Q: What does DFT (PBEsol) give for the band of the O-H stretch of hydrogen-bonded OH bonded to Si (the higher in wavenumber of 2 such; one mode per cell) at the reacting site before the step In-O-H* + HfCl4 → In-O-HfCl3* + HCl (earlier: InMe3 binds at O-H and loses Me as CH4, then H2O replaces the grafted group's Me with OH, releasing CH4 (twice)) on hydroxylated (101) face of α-cristobalite SiO2 with 4.9 OH nm⁻² present as single silanols (1.6 nm² supercell) (remark: not checked against measurements; rough, from few k-points)?
A: The integrated IR absorption intensity per cell, summed over both in-plane polarisations is 720 km/mol.

Task: estimate the RPBE on r²SCAN geometries result for Cr(Ni) in trinickel silicide (Pm-3m) (remark: not checked against measurements).
Answer: Cr impurity formation energy, referenced to bulk Cr and bulk Ni 0.77 eV

Task: estimate the HSE06 on r²SCAN geometries result for an O atom (bonded to 1 In, 1 Ga and 1 Zn; 3.78 Å from the defect) at interstitial H (charge -1; as a hydroxyl; nearest metals Ga at 2.5 Å, In at 2.7 Å, In at 2.8 Å, In at 3.0 Å and Ga at 3.0 Å) in amorphous InGaZnO_x (In/Ga/Zn molar ratio 2/3/1) (remark: such values missed their lab check; a learned potential made the glass; it may ionize in a larger cell; metals trap two of the electrons, and in HSE06 such forms are almost never as stable as charge +1).
Answer: electric quadrupole coupling constant C_Q of the O-17 nucleus 5.67 MHz

Task: estimate the r²SCAN molecular dynamics result for the recoil ejection of HfCl from the surface of a-HfO2 with OH at 6.7 per nm², then chlorine-substituted (Cl for OH, 0.8 per nm²) (T = 0 K, supercell area 1.19 nm², one trajectory following a 14.72 eV outward normal recoil of the whole HfCl species, with its Hf atom 2.19 Å deeper than the topmost atom and 6 Hf–O bonds to the surface) (remark: may be off, as the trajectory didn't conserve energy well; a learned potential made the glass).
Answer: off-normal angle of the HfCl(OH)4 trajectory as it gets clear of the surface 12 degrees, in-plane COM kinetic energy of the outgoing HfCl(OH)4 as it escapes the surface 0.12 eV, rotational and vibrational kinetic energy of HfCl(OH)4 on leaving the surface 1.39 eV, slab kinetic energy at the moment of HfCl(OH)4 escape 1.02 eV and largest slab-atom displacement at the moment the ejected HfCl(OH)4 comes clear 0.85 Å

Q: What does transition-state theory on rev-vdW-DF2//r²SCAN+rVV10 give for the reaction Ge-H* + ZrCl4 → Ge-Cl* + ZrHCl3 (ligand's swap with surface hydrogen) on Ge(100)-(2×1):H, one H per surface dimer atom (surface cell area 1.28 nm²) (remark: not checked against measurements; the products lie above the transition state)?
A: The log k (base 10, s⁻¹) referenced to the adsorbed state, T = 300 °C is 2.8 and the log k (base 10, s⁻¹) referenced to the adsorbed state, T = 400 °C is 4.2.

Q: What does PBEsol ΔSCF on r²SCAN geometries give for Li on Al's site next to a vacancy of N in wurtzite AlN (P63mc) (charge -1, atom: Al with 3 N at 1.89 to 1.90 Å, 1.9 Å from the defect) (remark: such values missed their lab check, which had only other elements)?
A: The Al 2p core-level shift relative to the perfect crystal is -0.24 eV.

Q: What does r²SCAN+rVV10 give for tetragonal (P42/nmc) ZrO2 (clamped to the polar phase's (101) plane at -2% biaxial strain, in its own lowest orientation) (remark: this method missed its lab check)?
A: The energy difference from the polar Pca2_1 film, E − E_film(Pca2_1) is 25.8 meV per formula unit.

Task: estimate the hybrid DFT (HSE06) result for N(O) in zirconium silicate (I41/amd) (charge +2, spin 1/2, about C1 symmetry, nucleus: N with 1 O at 1.40 Å, 1 Si at 1.83 Å and 1 Zr at 2.21 Å, part of the defect and with the most spin) (remark: a lower, rearranged state exists).
Answer: l = 1 component of the spin population in the atom's PAW sphere 0.548 electrons

Q: What does HSE06-D3(BJ)//r²SCAN+rVV10 give for the reaction N-SiH2(NHtBu)* + NH2 → N-SiH(NHtBu)* + NH3 (hydrogen abstraction by a radical; following N-H* + SiH2(NHtBu)2 → N-SiH2(NHtBu)* + tBuNH2; the grafted Si is bonded to one NH of the surface) on β-Si3N4(0001) with 6.0 NH2 and 6.0 NH per nm² (1.50 nm² cell)?
A: The calculated E_LUMO − E_HOMO of the thin slab before the step (surface states counted) is 4.18 eV, the ε_HOMO of the starting slab relative to the vacuum level is -4.97 eV, the vacuum-aligned lowest empty level of the slab before the surface reaction is -0.79 eV, the calculated thin-slab Eg at the TS including surface states is 2.79 eV, the calculated E_gap (thin slab, incl. surface states, after reaction, any gas product removed) is 2.78 eV and the vacuum-aligned highest occupied eigenvalue of the slab in the final state without any gas-phase product is -4.42 eV.

Q: What does HISS give for a V_O carrying 2 extra H atoms near the Al2O3/GaN(0001) heterointerface (amorphous Al2O3 on GaN(0001) (Ga face), interface no. 1, 0.8 Å from the interface into the Al2O3) (remark: one site in one model; one charge is only metastable; the same calculation in HSE06 missed its lab check)?
A: The (+2/+1) charge transition level above the VBM of GaN is 4.36 eV.

Q: What does hybrid DFT (HSE06) give for interstitial N in Zn2SnO4 (P4122) (with the pure elements as reservoirs) (remark: a lower state may be missing; not checked against measurements)?
A: The formation energy (EF = Eg/2) is 4.00 eV, the equilibrium charge state for a mid-gap Fermi level is 1 e, the formation energy (charge +3, Fermi level at VBM) is -0.29 eV, the formation energy (charge +2, Fermi level at VBM) is 0.78 eV, the formation energy (charge +1, Fermi level at VBM) is 2.35 eV and the formation energy (charge 0, Fermi level at VBM) is 4.61 eV.

Task: estimate the optB88-vdW//rev-vdW-DF2 result for the reaction TaCp2* → Ta(cyclo[CCHCHCHCH])(Cp)* + H* on N-terminated ε-TaN(10-11) (remark: the same calculation in rev-vdW-DF2 missed its lab check; the barrier may be too low, as DFT didn't follow the whole path; the barrier may be far too high, as the path may not begin at the reactant's lowest pose).
Answer: forward barrier Ea,fwd, referenced to the adsorbed reactant 0.55 eV

Task: estimate the DFT (r2SCAN) result for Sn(Ga)–B(Ga) in ZB gallium arsenide (charge +1, Cs symmetry, atom: the defect's B, with 4 As as neighbours).
Answer: highest single-atom vibrational wavenumber with all other atoms frozen 486 cm⁻¹, middle principal Einstein frequency of the atom with the rest of the lattice held fixed 483 cm⁻¹ and single-atom vibrational frequency in the softest direction with all other atoms frozen 471 cm⁻¹

Q: What does a mean-field microkinetic model on r²SCAN+rVV10//rev-vdW-DF2 (worse than guessing on published processes) give for thermal NiCl2–SiH3N(CH3)2 ALD of NiSi onto a NiSi(010) slab terminated by both Ni and Si (axes b < a < c) (doses: 10 Pa for 2 s then 100 Pa for 10 s, with 5 s purges) (remark: this model missed its lab check; growth may be false or begin too cold, as the functionals may put it too far downhill; growth from the precursor alone may be false; some by-products' volatility is assumed; saturation is unsure, as dense layers rebuild the surface; self-limited growth, off the film's composition; the amount may depend on the film's assumed reach)?
A: The net growth per cycle (GPC) of Ni at 100 °C is 22 atoms/nm² and the net growth per cycle (GPC) of Si at 100 °C is 43 atoms/nm².

Q: What does r²SCAN on r²SCAN+rVV10 geometries give for 2H-WSe2 (P63/mmc) substitutionally doped with iron to 6.7×10²⁰ cm⁻³ (4.17% of the tungsten sites) (bulk layered crystal, ordered array of neutral dopants, lattice fixed at undoped r2SCAN+rVV10, site symmetry -6m2, no SOC) (remark: not checked against measurements; another form is close in energy, and other methods may prefer it; the valence band edge is ill-defined)?
A: The calculated mean energy of the second-lowest majority-spin in-gap impurity band relative to the VBM is 0.53 eV, the calculated lowest energy of the second-lowest majority-spin impurity band in the forbidden gap, measured from the valence-band maximum is 0.39 eV, the calculated upper edge of the second-lowest majority-spin in-gap impurity band relative to the VBM is 0.71 eV, the occupation of the second-lowest majority-spin in-gap impurity band is 0.0 %, the Fe site projection of the second-lowest spin-majority in-gap defect band is 6 % and the contribution of the neighbors of Fe to the second-lowest majority-spin impurity band in the gap is 14 %.

Task: estimate the ωB97M-V/C-PCM//B3LYP-D4 result for H3O⁺-mediated Si–C bond hydrolysis in Si(OH)3–CH3 (low-k SiCOH cluster model) in aqueous solution (explicit solvation by 2 extra waters, 1 molar etchant, dissociative channel) (remark: this method missed its lab check; the change with temperature is unreliable; probably too high, as the hydronium must stay beside the bond).
Answer: log10 of the Eyring rate constant per bond (s⁻¹) at 80 °C and 1 M etchant -12.0 and log10 of the Eyring rate constant per bond (s⁻¹) at 160 °C and 1 M etchant -8.9

Task: estimate the r²SCAN ΔSCF on r²SCAN+rVV10 geometries result for an Al atom (bonded to 3 C, and to O of the surface) of intact adsorbed Al2Me6 on hydroxylated α-Al2O3(0001) slab carrying 15.3 bridging OH groups per square nanometer of surface (adsorbate coverage of 0.73 per nm²) (remark: its lab check passed, but had no case like this; partly dissociated, with a bond stretched by over 18%).
Answer: ΔBE(Al 2p3/2) vs. the substrate peak -0.32 eV, initial-state part of BE(Al 2p3/2) − BE(substrate Al 2p3/2) -0.30 eV and final-state (screening) contribution to the Al 2p3/2 binding energy shift from the substrate line -0.02 eV

Task: estimate the r²SCAN with HSE06 band edges result for Gd(Zn) in ordered Mg0.5Zn0.5O (Pmc21) (atomically ordered alloy, growth limit most favourable to defect formation, gadolinium and zinc chemical potentials of -4.45 and 0 eV, respectively, measured from the elements) (remark: the host itself is unstable; the chemical potentials are unsure; the guest's 4f shell is frozen; not checked against measurements).
Answer: formation energy (charge +1, Fermi level at VBM) -1.80 eV and formation energy (EF = Eg/2) 0.13 eV

Task: estimate the HISS result for Zn(Y) in bixbyite yttrium oxide (yttrium site having 6 oxygen neighbours, mean distance 2.28 Å, excess of spin-up over spin-down worth 3 μB at charge +2 and 2 μB at charge +1, charge +2 relaxed to a metastable form) (remark: the same atoms are lower as another defect; the host also self-traps holes; such values missed their lab check).
Answer: vertical optical ionization energy, hole to the valence band, initial charge state +2 1.96 eV

Task: estimate the LAK on r²SCAN geometries result for SiGe (space group F-43m) doped with 3.7×10²⁰ cm⁻³ V occupying 1.56% of the Si sublattice (non-SOC calculation, ordered alloy host at its undoped r2SCAN lattice constants, periodic neutral impurity array) (remark: the same calculation in HSE06 missed its lab check).
Answer: calculated change in the gap between the host-like VBM and CBM on doping 0.035 eV

Task: estimate the DFT (r2SCAN) result for Sb(Si) in sinoite (disilicon dinitride oxide) (net magnetization 1 μB (q = 0), 0 μB (q = -1)) (remark: such barriers missed their lab check, and real ones can be far lower).
Answer: classical electron capture barrier at charge 0 from the configuration coordinate diagram 0.73 eV, ΔEb for e⁻ capture (Marcus), initial charge state 0 0.62 eV, ΔEb for hole capture, q = -1 (classical, from potential energy curves along the configuration coordinate) 0.70 eV and Eb (Marcus), hole capture, q = -1 0.40 eV

Task: estimate the binary-encounter-Bethe (BEB) theory on G0W0 levels//ωB97X-D3(BJ) result for gaseous BMe2(NEtMe) (name: (ethylmethylamino)dimethylborane) (remark: not checked against measurements).
Answer: electron energy E_max at peak ionization cross section 72 eV

Task: estimate the optB88-vdW//rev-vdW-DF2 result for the SiH2CH3–H bond-breaking step SiH3CH3* → SiH2CH3* + H* on Ni-terminated δ-Ni2Si(100) (b < a < c) with 5.7 Cl nm⁻² preadsorbed (1.05 nm² surface supercell) (remark: the same calculation in rev-vdW-DF2 missed its lab check on clean surfaces' barriers; the layer rearranges into a higher form than its reference, and a lower one may exist; the saddle is mainly another motion than the bond's breaking).
Answer: reverse barrier referenced to the products adsorbed separately 0.56 eV

Q: What does HSE06 ΔSCF on r²SCAN geometries give for I(Te) in zinc-blende cadmium telluride (F-43m) (charge +1, atom: Cd with 3 Te at 2.79 to 2.80 Å and 1 I at 3.11 Å, 3.1 Å from the defect) (remark: such values missed their lab check, which had only other elements)?
A: The Cd 3d core-level shift relative to the perfect crystal is 0.55 eV.